Computed values

Crystal & Symmetry & Method & Result \\
\hline
TiSn2 & I4/mcm & DFT (r2SCAN) & sizes of spin moments (with spin-orbit coupling, Ti) 0.64 μB \\
Ta3V3Pt2 & Pmm2 & DFT (r2SCAN) & volume 15.8 Å³/atom \\
HfCo$_{4}$Au & F$\bar{4}$3m & DFT (r2SCAN) & unscreened plasma energy of free electrons 3.86 eV; lowest plasmon 13.54 eV; plasmonic quality −ε1/ε2 at 633 nm 0.18; sunlight absorbed by an opaque piece 38 %; daylight through a 10 nm film 24 %; mean interband ε2 from 800 to 2500 nm 53 \\
Rb2USb3O12 & R-3m & DFT (r2SCAN) & net spin moment (with spin-orbit coupling) 0.69 μB per formula unit \\
PrZn$_{11}$ & I4$_{1}$/amd & DFT (r2SCAN) & states at the Fermi level per eV per atom of its element (Pr 5d) 0.77; states at the Fermi level per eV per atom of its element (Zn 3d) 0.006 \\
CsCdMnCl$_{6}$ & C2 & r2SCAN+U+rVV10 & hole mass (at 3° from a) 5.1 m_e; hole mass (along b) 31 m_e; hole mass (at 3° from the normal to the ab plane) 42 m_e \\
Ca$_{2}$Ag$_{7}$Al$_{3}$ & P2/m & DFT (r2SCAN) & states at the Fermi level 0.41 per eV per atom \\
α-manganese dioxide & - & r2SCAN+U & elastic constant (C11) 166 GPa; elastic constant (C12) 135 GPa; elastic constant (C13) 75.2 GPa; elastic constant (C33) 385 GPa; elastic constant (C44) 94.9 GPa; elastic constant (C66) 44.7 GPa \\